Computed values

With PET-OMAD-S (machine-learned potential), we obtain for WZr3HfC5 (R3m) (+3% uniaxial strain along [11-20]) a volume per atom of 12.2 Å³ per atom.